With MS2, we obtain for BaMgSe₂ (barium magnesium selenide) (R3m, no. 160) an electron effective mass m* of 0.70 m0.

With DFT-r2SCAN, we obtain for ZnCd₃C₄N₈ (R-3m, no. 166) an electron effective mass m* of 0.72 m0.